Simulation summary

According to r²SCAN, the (001) surface of Ca2SbH in P4/nmm has a VBM depth below vacuum of 3.48 eV.
According to RPBE, lacunar spinel GaMo₄S₈ (100) in F-43m, No. 216 has a ΔE_O (RPBE) of 0.74 eV, a ΔE_C (RPBE) of 3.66 eV and a carbon adsorption energy minus oxygen adsorption energy calculated with the RPBE functional of 2.926 eV.
At the r2SCAN+rVV10 level, LiRhGe₄ in I4/mcm, No. 140 shows a proportion of the equilibrium crystal habit covered by {001} faces of 5.5 %.
According to r²SCAN, GePN₃ in P2₁, No. 4 has a self-trapped hole level depth of 1.26 eV and a stabilisation energy of the self-trapped hole relative to the delocalised hole of 0.39 eV.
At the r²SCAN level, Cs2MnS2 in Ibam shows an E_form of -1.35 eV per atom.
At the r²SCAN level, the neutral O vacancy (VO) in Ca₄Sn₄O₁₁ in P1, No. 1 (O-rich limit) shows an E_form of 3.40 eV.
At the r2SCAN+rVV10 level, CeCu₄Al₈ in I4/mmm, No. 139 shows a bulk modulus B_0 of 112 GPa.
At the DD-r2SCANH with spin-orbit coupling level, LiAgGa₂S₄ in I-4, No. 82 shows a calculated band gap of 3.83 eV.